[SOGGA] In₂GaP₂As [Cm, No. 8], neutral vacancy on the gallium sublattice, 36-atom host supercell, chemical potentials taken from the elemental phases (remark: doubtful: it includes the strain energy of another functional's geometry): formation enthalpy = 3.98 eV
[DFT-LDA] AuInSn [F4̄3m, No. 216], gallium substituting for indium, sublattice concentration 1/8 (remark: doubtful): density of states within about 0.4 eV of the Fermi energy = 0.337 states/eV per atom